Computed values

Task: estimate the MACE-MPA-0 (machine-learned potential) result for TiHfNS in P$\bar{3}$m1, No. 164.
Answer: energy of formation -1.58 eV/atom

Task: estimate the PET-OMat-S (machine-learned potential) result for Cd$_{5}$MgSe$_{2}$Te$_{4}$ in P3m1, No. 156.
Answer: energy of formation -0.57 eV/atom